According to optB88-vdW, HfTiSSe3 (P3m1, trigonal) has an electronic density of states near the Fermi level (within about 0.4 eV) of 0.320 states/eV per atom. According to r2SCAN meta-GGA, BaAu5 (P6/mmm) has a ΔEf of -0.37 eV/atom.